Vanadium on the cadmium site in Cd$_2$HgTe$_3$ (#5) (12.5% V) was studied in LMBJ, where its net spin magnetization integrated over the cell equals 3 μ_B and its largest on-site spin moment equals 2.437 μ_B.
Within HSE06, manganese on the copper site in UCuPO (#129) (1 in 8) is found to have a net spin magnetization integrated over the cell of 20.59 μ_B and a largest on-site spin moment of 3.411 μ_B.
Within r²SCAN, V(O)× in MnC6N6H8O2 (C2/m, monoclinic) (46-atom host supercell) is found to have a net spin magnetization integrated over the cell of 10 μ_B and a largest on-site spin moment of 4.370 μ_B.
Within r2SCAN+rVV10, Mn substituting for Fe in Na3FeF6 (P21/c) (1 in 4) is found to have a net spin magnetization integrated over the cell of 19 μ_B and a largest on-site spin moment of 4.166 μ_B.
Within r²SCAN, mercury on the indium site in Ba$_3$SmInS$_6$ (#167) (1 in 4) (remark: doubtful: the cell isn't fully relaxed) is found to have a net spin magnetization integrated over the cell of 19 μ_B and a largest on-site spin moment of 5.207 μ_B.
Arsenic on the oxygen site (3-fold site) in YSeO$_3$F (#11) (8.33% As) was studied in r²SCAN, where its net spin magnetization integrated over the cell equals 1 μ_B and its largest on-site spin moment equals 0.428 μ_B.
Within PBEsol, tellurium on the copper site in wurtz-stannite Cu$_2$CdSiSe$_4$ (1 in 8) is found to have a net spin magnetization integrated over the cell of 0.983 μ_B and a largest on-site spin moment of 0.229 μ_B.
Within PBEsol, oxygen on the nitrogen site (5-fold site) in K$_2$BC$_3$N$_3$ (#43) (1 in 12) is found to have a net spin magnetization integrated over the cell of 1 μ_B and a largest on-site spin moment of 0.192 μ_B.
Within PBEsol, a neutral radium-site vacancy in RaB$_2$SnO$_6$ (#148) (40-atom cell) is found to have a net spin magnetization integrated over the cell of 2 μ_B and a largest on-site spin moment of 0.112 μ_B.
Silicon on the oxygen site (4-fold site) in barium zirconium oxide (#140) (1 in 24) was studied in WC, where its net spin magnetization integrated over the cell equals 2 μ_B and its largest on-site spin moment equals 0.555 μ_B.
Nitrogen on the oxygen site (site 3 of 4) in mullite-type Bi$_2$Fe$_4$O$_9$ (1 in 18) was studied in vdW-DF2 (remark: not the ground state; doubtful: the moment doesn't fit the electron count, so bands are partly filled on this k-mesh), where its net spin magnetization integrated over the cell equals 22.03 μ_B and its largest on-site spin moment equals 3.695 μ_B.
Within PBEsol, manganese on the silver site (site 2 of 2) in BaAg$_2$SnS$_3$Se (#1) (1 in 8) is found to have a net spin magnetization integrated over the cell of 4.074 μ_B and a largest on-site spin moment of 3.686 μ_B.
Within r²SCAN, arsenic on the sulfur site (4-fold site) in MgMnBi$_2$S$_4$Br$_2$ (#12) (1 in 12) (remark: not the ground state) is found to have a net spin magnetization integrated over the cell of 14 μ_B and a largest on-site spin moment of 4.476 μ_B.
Within r2SCAN+rVV10, a neutral tellurium-site vacancy (site 1 of 4) in ordered W$_{0.25}$Mo$_{0.75}$STe (#8) (24-atom cell) (remark: doubtful) is found to have a net spin magnetization integrated over the cell of 0.125 μ_B and a largest on-site spin moment of 0.111 μ_B.
Within PBEsol, lanthanum on the zirconium site (site 1 of 2) in ordered Ba$_{0.25}$Sr$_{0.75}$ZrO$_3$ (#6) (1 in 8) (remark: doubtful) is found to have a net spin magnetization integrated over the cell of 0.302 μ_B and a largest on-site spin moment of 0.127 μ_B.
Within PBEsol, a neutral H vacancy (2-fold site) in BaCa2Ti2H14 (I4/mmm) (38-atom cell) is found to have a net spin magnetization integrated over the cell of 1 μ_B and a largest on-site spin moment of 0.388 μ_B.